Task: estimate the DFT (LDA) result for tetragonal PdCo2Fe2 (space group I4mm, #107) (+0.75% biaxial strain parallel to (100)).
Answer: V/N 11.4 Å3/atom